Computed values

| Compound | Symmetry | Functional | Result |
|---|---|---|---|
| V12PdGa3 | Pmmm | r2SCAN | avg. Bader charge (V) 0.45 e; avg. Bader charge (Pd) -1.84 e; avg. Bader charge (Ga) -1.18 e |
| Co2RhTe6 | C2/m | r2SCAN | avg. Bader charge (Co) 0.14 e; avg. Bader charge (Rh) -0.19 e; avg. Bader charge (Te) -0.01 e |
| C12H11ClN2O3 | P21, No. 4 | r2SCAN+rVV10 | avg. Bader charge (C) 0.25 e; avg. Bader charge (H) 0.23 e; avg. Bader charge (O) -1.22 e; avg. Bader charge (N) -0.84 e; avg. Bader charge (Cl) -0.24 e |
| CaYAuSn | F-43m, No. 216 | r2SCAN | avg. Bader charge (Ca) 1.37 e; avg. Bader charge (Y) 1.65 e; avg. Bader charge (Au) -1.46 e; avg. Bader charge (Sn) -1.56 e |